Simulation summary

RbKCu4Si2 (space group P-6m2)
functional: phonons alone in r2SCAN, at 300 K
r2SCAN electron mean free path at 300 K: 7.7 nm

NaSmTiO4 (space group P4/nmm)
functional: DFT-r2SCAN
remark: without LO-TO splitting
highest phonon wavenumber at q = 0 (without LO–TO splitting): 901 1/cm

Be3TiN3 (space group P-6m2)
functional: r2SCAN+rVV10
remark: the magnetic order is undecided
net magnetization: 0.14 μB/atom

ScNb4GaSi3 (space group P-1), temperature: 1600
functional: PET-MAD, by classical dynamics at 300 K
linear CTE at 300 K (MD, universal potential): 9.6 ×10⁻⁶ K⁻¹

tetragonal GeS$_2$ (space group #137), gap: HSE06, wavelength: 589, thickness: 500
functional: r2SCAN with independent particles and HSE06's gap, where absorption reaches 1 per μm
remark: by direct transitions alone, 0.39 eV above the indirect gap
threshold energy hν for an absorption coefficient of 1 per micron: 2.64 eV

half-Heusler HfOsTe
functional: rev-vdW-DF2
E$_{form}$: -0.34 eV atom⁻¹

monoclinic Li$_4$Sr$_3$Si$_2$N$_6$ (space group #12)
functional: r2SCAN+rVV10
net magnetization: 0.00 μB/atom

cubic PdZnBi (space group #216)
functional: DFT-PBEsol
calculated energy band gap: 0.00 eV